Simulation summary

P-type carriers in rhombohedral NbCuN2 in R-3m, no. 166 was studied in r2SCAN+SOC (remark: The undoped crystal's own electrons and holes change the coefficient by 10 μV/K or more up to 10¹⁸ per cm³ at 600 K and up to 10¹⁹ at 900 K, and the second set's often at heavier doping and lower temperature too. Those values hang on the gap, and on giving electrons and holes the same relaxation time. r2SCAN usually makes a gap too narrow. HSE06 gives these bands a gap of 1.12 eV), where its Seebeck coefficient at 300 K (doping 1e+18 per cm³) equals 358 μV/K, its Seebeck coefficient at 300 K (doping 1e+19 per cm³) equals 183 μV/K, its Seebeck coefficient at 300 K (doping 1e+20 per cm³) equals 73 μV/K and its Seebeck coefficient at 300 K (doping 1e+21 per cm³) equals 78 μV/K.

Electrons in Na3Al(HPO4)(PO4)(OH) in C2/m was studied in r2SCAN+SOC, where its Seebeck coefficient at 300 K (doping 1e+18 per cm³) equals -411 μV/K, its Seebeck coefficient at 300 K (doping 1e+19 per cm³) equals -220 μV/K and its Seebeck coefficient at 300 K (doping 1e+20 per cm³) equals -72 μV/K.

Within HSE06+SOC, p-type carriers in monoclinic Cu3AsSeS3 in Cm, no. 8 is found to have a Seebeck coefficient at 300 K (doping 1e+18 per cm³) of 485 μV/K, a Seebeck coefficient at 300 K (doping 1e+19 per cm³) of 303 μV/K, a Seebeck coefficient at 300 K (doping 1e+20 per cm³) of 160 μV/K and a Seebeck coefficient at 300 K (doping 1e+21 per cm³) of 55 μV/K.

Within HSE06+SOC, negative charge carriers (e⁻) in monoclinic VCa2N3 in C2/c, no. 15 is found to have a Seebeck coefficient at 300 K (doping 1e+18 per cm³) of -658 μV/K, a Seebeck coefficient at 300 K (doping 1e+19 per cm³) of -459 μV/K, a Seebeck coefficient at 300 K (doping 1e+20 per cm³) of -262 μV/K and a Seebeck coefficient at 300 K (doping 1e+21 per cm³) of -79 μV/K.

Within HSE06+SOC, negative charge carriers (e⁻) in cubic In8As7P in F-43m, no. 216 is found to have a Seebeck coefficient at 300 K (doping 1e+18 per cm³) of -105 μV/K and a Seebeck coefficient at 300 K (doping 1e+19 per cm³) of -35 μV/K.

Within r2SCAN+SOC, p-type carriers in tetragonal Hf2Mg2BaO7 in I4/mmm, no. 139 is found to have a Seebeck coefficient at 300 K (doping 1e+18 per cm³) of 655 μV/K, a Seebeck coefficient at 300 K (doping 1e+19 per cm³) of 457 μV/K, a Seebeck coefficient at 300 K (doping 1e+20 per cm³) of 261 μV/K and a Seebeck coefficient at 300 K (doping 1e+21 per cm³) of 82 μV/K.

Holes in MgTe in R3m was studied in r2SCAN+SOC, where its Seebeck coefficient at 300 K (doping 1e+18 per cm³) equals 556 μV/K, its Seebeck coefficient at 300 K (doping 1e+19 per cm³) equals 358 μV/K, its Seebeck coefficient at 300 K (doping 1e+20 per cm³) equals 172 μV/K and its Seebeck coefficient at 300 K (doping 1e+21 per cm³) equals 46 μV/K.

Within HSE06+SOC, negative charge carriers (e⁻) in tetragonal AlNaGe in P4/nmm, no. 129 is found to have a Seebeck coefficient at 300 K (doping 1e+18 per cm³) of 31 μV/K, a Seebeck coefficient at 300 K (doping 1e+19 per cm³) of 30 μV/K, a Seebeck coefficient at 300 K (doping 1e+20 per cm³) of 19 μV/K and a Seebeck coefficient at 300 K (doping 1e+21 per cm³) of -27 μV/K.

Within r2SCAN+SOC, negative charge carriers (e⁻) in trigonal Ca2SrAs2 in P-3m1, no. 164 is found to have a Seebeck coefficient at 300 K (doping 1e+18 per cm³) of -559 μV/K, a Seebeck coefficient at 300 K (doping 1e+19 per cm³) of -362 μV/K, a Seebeck coefficient at 300 K (doping 1e+20 per cm³) of -178 μV/K and a Seebeck coefficient at 300 K (doping 1e+21 per cm³) of -64 μV/K.

Negative charge carriers (e⁻) in monoclinic SiPO5H in C2/c, no. 15 was studied in HSE06+SOC, where its Seebeck coefficient at 300 K (doping 1e+18 per cm³) equals -399 μV/K, its Seebeck coefficient at 300 K (doping 1e+19 per cm³) equals -209 μV/K and its Seebeck coefficient at 300 K (doping 1e+20 per cm³) equals -66 μV/K.

Within r2SCAN+SOC, p-type carriers in triclinic Rb2Mg(H2P2O7)2·2H2O in P-1, no. 2 (remark: The holes are so heavy that they may hop rather than move in bands, which the calculation assumes) is found to have a Seebeck coefficient at 300 K (doping 1e+18 per cm³) of 782 μV/K, a Seebeck coefficient at 300 K (doping 1e+19 per cm³) of 583 μV/K, a Seebeck coefficient at 300 K (doping 1e+20 per cm³) of 385 μV/K and a Seebeck coefficient at 300 K (doping 1e+21 per cm³) of 184 μV/K.

P-type carriers in monoclinic Hf3Ba2O8 in C2/m, no. 12 was studied in r2SCAN+SOC, where its Seebeck coefficient at 300 K (doping 1e+18 per cm³) equals 766 μV/K, its Seebeck coefficient at 300 K (doping 1e+19 per cm³) equals 567 μV/K, its Seebeck coefficient at 300 K (doping 1e+20 per cm³) equals 369 μV/K and its Seebeck coefficient at 300 K (doping 1e+21 per cm³) equals 173 μV/K.

P-type carriers in monoclinic Ga2SrO4 in P21/c, no. 14 was studied in r2SCAN+SOC (remark: The holes are so heavy that they may hop rather than move in bands, which the calculation assumes), where its Seebeck coefficient at 300 K (doping 1e+18 per cm³) equals 751 μV/K, its Seebeck coefficient at 300 K (doping 1e+19 per cm³) equals 553 μV/K, its Seebeck coefficient at 300 K (doping 1e+20 per cm³) equals 356 μV/K and its Seebeck coefficient at 300 K (doping 1e+21 per cm³) equals 171 μV/K.

Within HSE06+SOC, p-type carriers in trigonal Bi2Pb2Se5 in P-3m1, no. 164 is found to have a Seebeck coefficient at 300 K (doping 1e+18 per cm³) of 369 μV/K, a Seebeck coefficient at 300 K (doping 1e+19 per cm³) of 216 μV/K, a Seebeck coefficient at 300 K (doping 1e+20 per cm³) of 154 μV/K and a Seebeck coefficient at 300 K (doping 1e+21 per cm³) of 57 μV/K.

P-type carriers in hexagonal TiLa3P5 in P63/mcm, no. 193 was studied in r2SCAN+SOC (remark: The undoped crystal's own electrons and holes change the coefficient by 10 μV/K or more up to 10²¹ per cm³ at 300 K, up to 10²¹ at 600 K and up to 10²¹ at 900 K, and the second set's often at heavier doping and lower temperature too. Those values hang on the overlap, and on giving electrons and holes the same relaxation time. r2SCAN can close a real gap. HSE06 gives these bands no gap), where its Seebeck coefficient at 300 K (doping 1e+18 per cm³) equals 12 μV/K, its Seebeck coefficient at 300 K (doping 1e+19 per cm³) equals 12 μV/K, its Seebeck coefficient at 300 K (doping 1e+20 per cm³) equals 11 μV/K and its Seebeck coefficient at 300 K (doping 1e+21 per cm³) equals 6 μV/K.

Within r2SCAN+SOC, negative charge carriers (e⁻) in monoclinic ZnMg4O5 in C2/m, no. 12 is found to have a Seebeck coefficient at 300 K (doping 1e+18 per cm³) of -360 μV/K, a Seebeck coefficient at 300 K (doping 1e+19 per cm³) of -174 μV/K and a Seebeck coefficient at 300 K (doping 1e+20 per cm³) of -50 μV/K.